Simulation summary

Crystal	Symmetry	Method	ΔE(VB1–VB2) [eV]
C16H16BrNO2	P-1	r²SCAN+rVV10	0.12
InZnLaSe₃	No. 63	r²SCAN+rVV10	0.48
Hf2O(AsO4)2	C2/m	r2SCAN meta-GGA	0.00
Sn₂CuLiCl₆	No. 146	r²SCAN+rVV10	0.00
NbF5	Pnma	r²SCAN+rVV10	0.00
CeSrRb₂Br₈	No. 10	r²SCAN+rVV10	0.12
PaOSeI	No. 160	r²SCAN+rVV10	0.00
C₁₆H₁₈N₂	No. 2	r²SCAN+rVV10	0.07
ScKGeTe₃	No. 11	r²SCAN+rVV10	0.05
Cu₂FrCl₃	No. 63	r²SCAN+rVV10	0.13
Ca₂SrTeO₆	No. 14	r2SCAN meta-GGA	0.00
HgO₂	No. 12	r²SCAN+rVV10	2.59
AcLi₂KCl₆	No. 146	r²SCAN+rVV10	0.03
C₁₆H₁₄ClNO₃S	No. 1	r²SCAN+rVV10	0.29
InCsS₂	No. 15	r²SCAN+rVV10	0.00
Ag₅IO₆	No. 167	r2SCAN meta-GGA	0.00